Computed values

[rev-vdW-DF2] solid La(C5HMe4)3 (C5HMe4 has SMILES Cc1c(C)c(C)[cH-]c1C), molecular crystal, space group R-3, 2 formula units per primitive cell, hypothetical packing copied from the Ce analogue (remark: this method missed its lab check on differences between like compounds; this functional's sublimation energies depend on the pseudopotentials): static sublimation energy without vibrational contributions = 154.0 kJ/mol, enthalpy of sublimation at 298 K = 150.0 kJ/mol, static sublimation energy without molecular relaxation = 157.9 kJ/mol, monomer relaxation energy E(optimized) − E(crystal geometry) = -4.0 kJ/mol
[r²SCAN+rVV10] (110)-cut slab of B1-ZnO (Fm-3m) with 10 cationic layers and vacuum on both sides, cell: 2×2, cell area: 51 Å², H₂O uptake: 3 per face per cell (remark: not checked against measurements): mean bond length in cation plane 1 from each surface, averaged over both sides = 2.016 angstrom, mean bond length in cation plane 2 from each surface, averaged over both sides = 2.109 angstrom, mean bond length in cation plane 3 from each surface, averaged over both sides = 2.126 angstrom, mean bond length in cation plane 4 from each surface, averaged over both sides = 2.129 angstrom, mean bond length in cation plane 5 from each surface, averaged over both sides = 2.130 angstrom
[r²SCAN ΔSCF] a-In–Ga–Zn–O with cation ratio In:Ga:Zn = 2:1:1, In atom (neighbours O at 2.07, 2.14, 2.16 and 2.20 Å; H at 1.80 Å; nearest metal Ga at 3.03 Å; 1.8 Å from the defect) at an O vacancy holding two H (charge 0; as two H on metals; the missing O was bonded to 3 In; nearest metals In at 1.9 Å, In at 2.1 Å, In at 2.3 Å, In at 3.1 Å and Ga at 3.4 Å) (remark: not checked against measurements; a learned potential made the glass): In 3d core-level binding energy shift relative to the In average in the defect-free film = 0.22 eV
[HSE06] rutile SnO2 in P42/mnm, In on Sn's site next to In on Sn's site, charge -1, spin 1/2, about Cs symmetry, nucleus: Sn with 6 O at 2.03 to 2.09 Å, 3.71 Å from the atom with the most spin (remark: the isotropic part lacks core polarization): A(¹¹⁹Sn) principal value (smallest in magnitude) = 10.1 MHz, ¹¹⁹Sn HFC tensor principal value (second largest in magnitude) = 11.2 MHz, largest-magnitude principal value of the ¹¹⁹Sn hyperfine tensor = 11.5 MHz
[PBEsol on rescaled r²SCAN geometries] NiSi in Pnma, Ge-C pair (Ge on Si's site and C off-centre on a vacant Ni site), MnP type structure, 96-site supercell, 2.39 Å apart, on lattice sites 2.36 Å apart, sharing no host neighbours, C beside 3 Si and 1 Ni (remark: not checked against measurements; may include binding to the vacancy beside C): Eb (positive if bound) = -0.001 eV
[r²SCAN with HSE06 band edges] ordered Sc₀.₁₂₅Al₀.₈₇₅N in Cm, No. 8, Nb_Al, atomically ordered alloy, substitution at the 2a Wyckoff site, 4 neighbouring N atoms, average site–N distance 1.91 Å: ZPL energy for hole capture by the +1 charge state = 2.95 eV, structural relaxation energy after a defect of charge +1 captures a hole = 0.76 eV, average vibrational quantum for hole capture by a center of charge +1 = 88 meV, lower bound on the Huang–Rhys factor S for hole capture in charge state +1 = 8.7, classical activation energy for non-radiative capture of a hole by the defect with charge +1 = 1.58 eV, free-to-bound emission linewidth at 300 K (hole capture in charge state +1) = 0.63 eV
[r²SCAN+rVV10] Ge(111) with one H on each top Ge atom, etch step (*Ge)Ge(OH)3 + H(g) → *Ge• + GeH(OH)3(g) (H• breaking the last Ge-Ge back bond), surface area of 1.25 nm² per cell: ZPE correction to the reaction energy (separated reactants → separated products) = 0.19 eV
[r²SCAN+rVV10] α-cristobalite SiO2(101) with 4.9 single silanols per nm², band of the bend of OH bonded to Si (mixed with the Si-O stretch of OH bonded to Si; motion of the slab's own bonds; the higher in wavenumber of 2 such; one mode per cell) at the reacting site before the step O-SiMe3* + [AlMe2(OiPr)]2 → O-Al2Me3(OiPr)2* + SiMe4 (earlier: SiMe3(NMe2) binds at O-H and loses NMe2 as HNMe2), 1.6 nm² cell: assigned motion's contribution to the vibrational band = 44 %
[PW6B95-D3(BJ)//ωB97X-D3(BJ)] gas-phase oxidative addition Rh(MeCp) + CH3OH → RhH(CH3O)(MeCp) (remark: the same calculation in ωB97M-V missed its lab check on activation energies): transition-state enthalpy relative to the separated reactants at 298 K for the triplet pathway = 38.2 kJ/mol
[HSE06 at r²SCAN's lattice] cubic Sc2O3 in Ia-3, Mg on Sc's site next to interstitial H, charge 0, C1 symmetry, local vibrational mode: the 3rd highest of 3, a bend or wag of H across its bond to O: harmonic wavenumber = 986 cm-1
[ωB97M-V/SMD//B3LYP-D4] aqueous-phase H₂O₂ oxidation of the Si(OH)₃-SiH₂OH cluster model of Si at its Si-Si bond, explicit solvation by 3 extra waters, 1 molar etchant, oxidation in more than one elementary step (remark: this method missed its lab check): ΔG‡ component at 25 °C from the electronic energy in vacuum = -12.6 kJ/mol, implicit solvation contribution to the free energy barrier at 25 °C = 43.3 kJ/mol, ZPE part of the Gibbs barrier (25 °C) = 9.4 kJ/mol, thermal enthalpy contribution to ΔG‡ at 25 °C = -3.0 kJ/mol, −TΔS‡ at 25 °C = 59.4 kJ/mol
[DD-PBE0 on HSE06 geometries] HfZrO4 in Pc, Sr on Hf's site next to interstitial H, polar orthorhombic phase, Hf and Zr in alternate (001) planes, charge 0, spin 1/2, about C1 symmetry, nucleus: O with 1 O at 2.08 Å, 1 Hf at 2.09 Å, 1 Zr at 2.10 Å and 1 Sr at 2.32 Å, with the most spin (remark: this charge is never the stable one): a_iso(¹⁷O) = -52.2 MHz, uniaxial hyperfine constant b of the oxygen-17 nucleus (A∥ = a + 2b) = -94.7 MHz, nuclear quadrupole coupling constant of ¹⁷O = -9.69 MHz, atomic spin population (Voronoi partitioning) = 0.585 electrons
[RPBE//r²SCAN+rVV10] F adsorbed on clean Rh(111), coverage 12.1 nm⁻², reaction HF(g) → F(surface) + 1/2 H2(g), surface area of 0.75 nm² per cell (remark: r2SCAN+rVV10 missed its lab check; a rebuilt layer, which a real surface needn't reach; r2SCAN+rVV10's magnetism here may be an artefact): integral reaction energy at this coverage, averaged from zero coverage = 0.75 eV
[r²SCAN molecular dynamics] Cl-terminated Si₀.₅Ge₀.₅(100)-(2×1) (one Cl per dimer atom), one impact of a neutral 50 eV Ar atom, polar angle 55° from the surface normal, flight line 1.64 Å from Cl 2.0 Å over the top and 1.44 Å from Cl 1.9 Å over the top, slab temperature 0 K, depth = distance below the highest host atom, negative if above (remark: one trajectory, not a mean): change in potential energy ΔU at t = 0.8 fs = -0.02 eV, change in potential energy ΔU at t = 5 fs = 0.03 eV, change in potential energy ΔU at t = 9.2 fs = 0.45 eV, change in potential energy ΔU at t = 13.4 fs = 2.21 eV, change in potential energy ΔU at t = 17.8 fs = 5.29 eV, change in potential energy ΔU at t = 22.3 fs = 5.33 eV
[RPBE//r²SCAN+rVV10] α-AlF3(11-20), reaction Al* + TMEDA(g) → Al(TMEDA)* (TMEDA = tetramethylethylenediamine) at a top Al atom (originally bonded to 5 F), 1.39 nm² cell (remark: not checked against measurements): ligand uptake energy (negative = exothermic) = -0.84 eV
[HSE06 on r²SCAN geometries] W-doped rutile GeO₂ (P42/mnm) with 4.17% of the Ge sites substituted (1.5×10²¹ cm⁻³), neutral dopant superlattice, lattice fixed at the undoped r2SCAN value, D2h site, without SOC (remark: not checked against measurements; another form is close in energy, and other methods may prefer it): second-lowest minority-spin W d conduction-band level, mean energy above the VBM = 5.98 eV, lower band edge of the second-lowest W d minority-spin level in the CB above the VB edge = 5.83 eV, top of the second-lowest minority-spin W d state within the conduction band, measured from the VBM = 6.26 eV, tungsten (W) d level filling, second-lowest minority-spin level in the conduction band = 0.0 %, W-projected weight of the second-lowest minority-spin W d level in the conduction band = 63 %
[r²SCAN+rVV10] hydroxylated h-La₂O₃(0001) slab carrying 10.0 OH groups per nm², loss peak (mostly the O-H stretch of weakly hydrogen-bonded OH bonded to three La) in the infrared difference spectrum (after less before, reacting groups only, field normal to the surface, 20 cm-1 line width) of the step O-H* + HfCl4 → O-HfCl3* + HCl, in-plane cell area of 1.2 nm² (remark: such values missed their lab check in r2SCAN+rVV10; one of several forms of this termination; the product may have lower forms): harmonic wavenumber = 3719 cm-1
[r²SCAN] a-In–Ga–Zn–O with cation ratio In:Ga:Zn = 2:3:1, O atom (of a hydroxyl; neighbours Ga at 1.95 Å (which has 5 O), In at 2.18 Å (6 O), In at 2.51 Å (5 O); H at 0.982 Å; 0.98 Å from the defect) at interstitial H (charge -1; as a hydroxyl; nearest metals Ga at 2.5 Å, In at 2.6 Å, In at 2.7 Å, In at 3.0 Å and In at 3.2 Å) (remark: not checked against measurements; a learned potential made the glass; it may ionize in a larger cell; metals trap two of the electrons, and in HSE06 such forms are almost never as stable as charge +1; without the cell's charged background, about 0.2 eV higher per unit of positive charge; with the core hole its sign may differ): initial-state ΔBE(O 1s) vs. the O mean in the defect-free film = 0.93 eV, change in the atom's initial-state O 1s binding energy on introducing the defect = 1.75 eV
[ωB97M-V/SMD//B3LYP-D4] first intermediate in the cleavage of the Si–Ge bond of the SiGe cluster model Si(GeH₃)(OH)₂-GeH₃ by OH⁻ in water, 4 further explicit waters, etchant at 1 mol/L, associative path; at this point: adduct: Si-Ge Wiberg bond order (bond to the leaving group) = 0.67, IAO net charge q(Si) of the central atom = 1.32 e, IAO partial charge of the leaving germanium atom = -0.06 e
[GGA-PBEsol] Nb adatom on Pd(100) (remark: the same calculation in r2SCAN+rVV10 missed its lab check on metal adatoms; one such structure, met by chance): atomic adsorption energy with respect to the isolated atom, once incorporated into or reconstructing the surface = -9.320 eV
[r²SCAN+rVV10] bare Ta(110) surface, surface Ta atom (bonded to 10 Ta, and to F of the adsorbate; 0.1 Å above the adsorbate-free surface's top heavy atom; one of 4 alike) beside reacted XeF2 (split into Xe (with no bond to the surface) and 2 × F (on Ta)), adsorption density 0.81 nm⁻² (remark: other products may be lower): shortest Ta–Ta bond = 2.78 angstrom, maximum bond distance r_max(Ta–Ta) = 3.31 angstrom, length of the Ta-F bond to the adsorbed species = 2.31 angstrom
[HSE06] wurtzite GaN in P6₃mc, No. 186, As_N–P_N, charge +1, spin 1/2, about C1 symmetry, nucleus: Ga with 3 N at 1.92 to 1.93 Å and 1 As at 2.29 Å, 2.29 Å from the atom with the most spin, the higher in isotropic coupling's size of 2 such (remark: the isotropic part lacks core polarization): ⁶⁹Ga isotropic hyperfine coupling = -32.4 MHz, anisotropic part (A∥ − a_iso)/2 of the ⁶⁹Ga hyperfine interaction = -1.32 MHz
[LAK with a full core hole on r²SCAN geometries] a-In–Ga–Zn–O with cation ratio In:Ga:Zn = 10:1:1, O atom (neighbours In at 2.05 Å (which has 6 O), In at 2.10 Å (5 O), In at 2.10 Å (5 O); 2.07 Å from the defect) at an O vacancy (charge +2; the missing O was bonded to 3 In; nearest metals In at 1.8 Å, In at 2.4 Å, In at 2.5 Å, In at 3.2 Å and In at 3.3 Å), broadened by 1 eV, energy scale aligned to the experimental peak of ZnO (remark: not checked against measurements; a learned potential made the glass): O K-edge σ_abs at peak 1 of 6 = 0.81 Mb, O K-edge absorption cross section at the 2nd of 6 peaks = 0.79 Mb, photoabsorption cross-section σ at the 3rd of 6 O K-edge peaks = 0.53 Mb, absolute height of the 4th of 6 oxygen K-edge XAS peaks = 0.52 Mb, absolute height of the 5th of 6 oxygen K-edge XAS peaks = 0.52 Mb, absolute height of the 6th of 6 oxygen K-edge XAS peaks = 0.53 Mb
[DD-PBE0 on r²SCAN geometries] Ru_i in amorphous CaMgSi₂O₆, q = 0, cell-to-cell mean (remark: not checked against measurements; a learned potential made the glass): ΔE‡ for 10 Å migration from the lowest-energy site = 2.47 eV